When Y2K2S3O [Pm, #6] is calculated with DFT (PBEsol), the volume is 23 Å³/atom.
We ran DFT (PBEsol) on ordered Ge0.2Si0.8 [R3m, #160] (-1.5% uniaxial strain along [11-20]) and found that its lattice constant a is 3.870 Å, its lattice constant c is 47.52 Å, its density is 3.019 g/cm³, its mean distance to the nearest neighbour is 2.356 Å, its shortest distance from Si to its first shell of neighbours is 2.348 Å and its longest distance from Si to its first shell of neighbours is 2.400 Å.
When FePd3 [Pmmn, #59] is calculated with MACE-MPA-0 (machine-learned potential), the volume is 15 Å³/atom.
When Rb2GeSe3 [C2/m, #12] (+3% biaxial strain in the (001) plane, other dimensions held) is calculated with DFT (PBEsol) (remark: doubtful), the hole mass (harmonic mean over directions) is 1.840 m_e.